First-principles data

formula & system & functional & remark & bond-averaged F-Ti ICOHP for added F atoms with Ti coordination number 1 [eV] & avg. F-Ti bond order from ICOBI, added F on 1 Ti \\
\hline
a rearranged form of fluorinated rutile TiO2(110), with terminal F and bridging F, after replacing 3.5 O per nm² by 2 F each & 1.15 nm² cell & r²SCAN+rVV10 & a rebuilt layer, which a real surface needn't reach; from a provisional projection; sensitive to the slab's thickness & -6.35 & 0.97 \\